Compound & Case & Method & Remark & Nuclear quadrupole coupling constant C_Q of ¹⁷O [MHz] \\
\hline
amorphous InGaZnO_x (In/Ga/Zn molar ratio 1/1/4) & O atom (bonded to 2 In and 2 Zn; 2.95 Å from the defect) at an O vacancy (charge +2; the missing O was bonded to 1 In and 3 Zn; nearest metals Zn at 2.0 Å, Zn at 2.3 Å, In at 2.4 Å, Zn at 2.6 Å and Zn at 3.3 Å) & LAK on r²SCAN geometries & such values missed their lab check; a learned potential made the glass; the sign means little, as η is near 1 & 3.56 \\